At the DFT-HSE06 level, Zn$_{3}$IrHf$_{4}$ (space group Pmmm) shows a density of electronic states g(E) within roughly 0.4 eV on either side of the Fermi level of 0.408 states/eV per atom. According to WC, the titanium aluminum oxide TiAlO3 (space group Pnma) has a density of electronic states g(E) within roughly 0.4 eV on either side of the Fermi level of 0.428 states/eV per atom, a spin polarization around the Fermi energy of 97.66 % and a max. atomic spin moment m$_{s}$ of 0.914 μ_B. According to DFT-HSE06, a neutral In vacancy (V$_\text{In}$) in In$_{4}$CuMg (space group I4/mcm) (supercell size: 24 atoms) has a density of electronic states g(E) within roughly 0.4 eV on either side of the Fermi level of 0.324 states/eV per atom. According to DFT (LDA), NbW3S7Se (space group P3m1) has a density of electronic states g(E) within roughly 0.4 eV on either side of the Fermi level of 0.215 states/eV per atom. According to DFT (LDA), Au$_{2}$Nb$_{3}$ (space group I4/mmm) has a density of electronic states g(E) within roughly 0.4 eV on either side of the Fermi level of 0.654 states/eV per atom. According to DFT-HSE06, Zn$_{2}$MgBa (space group R$\bar{3}$m) has a density of electronic states g(E) within roughly 0.4 eV on either side of the Fermi level of 0.610 states/eV per atom, a Voigt–Reuss–Hill shear modulus of 10.36 GPa, a Young's modulus (Voigt–Reuss–Hill average) of 27.84 GPa, a C$_{11}$ of 65.52 GPa, a C$_{12}$ of 20.64 GPa and a C$_{13}$ of 12.54 GPa. At the SOGGA level, Ni$_{2}$ZrSb (space group P6$_{3}$/mmc) shows a density of electronic states g(E) within roughly 0.4 eV on either side of the Fermi level of 0.611 states/eV per atom. At the DFT-PBEsol level, a neutral Y-on-Mg antisite (Y$_\text{Mg}$) (site 1 of 3) in Y$_{4}$Mg$_{5}$Ca (space group P4/mmm) (supercell size: 40 atoms) shows a density of electronic states g(E) within roughly 0.4 eV on either side of the Fermi level of 1.081 states/eV per atom. At the r2SCAN+rVV10 level, Pt substituting for Fe (Pt$_\text{Fe}$) in Co$_{2}$FeScSb$_{2}$ (space group Pmn2$_{1}$) (sublattice concentration 1/4) shows a density of electronic states g(E) within roughly 0.4 eV on either side of the Fermi level of 0.503 states/eV per atom, a spin polarization around the Fermi energy of 22.26 %, a net magnetic moment of the simulation cell (spin only) of 10.61 μ_B and a max. atomic spin moment m$_{s}$ of 3.171 μ_B. According to DFT-PBEsol, Sn substituting for Al (Sn$_\text{Al}$) in AlY$_{3}$O (space group R$\bar{3}$m) (sublattice concentration 1/7) has a density of electronic states g(E) within roughly 0.4 eV on either side of the Fermi level of 0.605 states/eV per atom. At the DFT-HSE06 level, WNb$_{2}$Zr$_{2}$C$_{5}$ (space group Cm) shows a density of electronic states g(E) within roughly 0.4 eV on either side of the Fermi level of 0.241 states/eV per atom. According to DFT-PBEsol, a neutral C vacancy (site 2 of 2) in V8GaC4 (space group P-1) (26-atom cell) has a density of electronic states g(E) within roughly 0.4 eV on either side of the Fermi level of 0.801 states/eV per atom. According to rev-vdW-DF2, a neutral B interstitial in InSb4Te7 (space group P-3m1) (36-atom cell) has a density of electronic states g(E) within roughly 0.4 eV on either side of the Fermi level of 0.242 states/eV per atom. According to OFR2, a neutral Sc-on-Sb antisite (Sc$_\text{Sb}$) (site 1 of 2) in Sc$_{4}$Sb$_{2}$PS (space group P2/m) (supercell size: 32 atoms) has a density of electronic states g(E) within roughly 0.4 eV on either side of the Fermi level of 0.548 states/eV per atom. At the DFT-PBEsol level, a Sb substitutional (Sb$_\text{Cu}$) in copper (space group Fm$\bar{3}$m) (sublattice concentration 1/27) (remark: doubtful) shows a density of electronic states g(E) within roughly 0.4 eV on either side of the Fermi level of 0.325 states/eV per atom. At the TM level, Al$_{2}$Ru$_{3}$Ge (space group P2/m) shows a density of electronic states g(E) within roughly 0.4 eV on either side of the Fermi level of 0.580 states/eV per atom.